First-principles data

compound & symmetry & case & theory & remark & result \\
\hline
Ag2Zn2Sn & P4/mbm & (100) surface, 11.8 Å film & HSE06 & doubtful & density of states within about 0.2 eV of the Fermi level 0.271 states/eV per atom \\
Nb$_{2}$CuSi$_{2}$ & Immm & (100) surface, film thickness 5.5 Å & WC & - & density of states within about 0.2 eV of the Fermi level 1.127 states/eV per atom \\
Mn$_{2}$N & P$\bar{3}$1m & O substituting for N (site 1 of 2), 1/9 substitution & HSE06 & - & net spin moment of the cell 58.74 μB; largest spin moment on one atom 3.576 μB \\
Cs$_{4}$Au$_{4}$I$_{7}$Br$_{5}$ & Cmm2 & - & WC & - & hole mass (harmonic mean over directions) 0.116 m_e \\